First-principles data

orthorhombic intermetallic Na2In3SnPb2 [Pmmm] was studied in PBEsol (remark: doubtful: it includes the strain energy of another functional's geometry), where its enthalpy of mixing ΔH_mix from the Pmmm end members Na2In3Pb3 and Na2In3Sn3 equals 2.310 meV atom⁻¹.